DFT results

cubic Laves phase NbCo2 ((001) plane strained biaxially by +2%) was studied in DFT-PBE, where its electronic DOS in a window of about ±0.2 eV centered on the Fermi energy equals 1.700 states/eV per atom, its ΔE vs. the undeformed cell equals 10.82 meV/atom and its mean in-plane stress (negative in compression) equals 6.832 GPa.
Within DFT-PBE, Au2GaAlS4 in I-4 is found to have a volume per atom of 21.5 Å3/atom.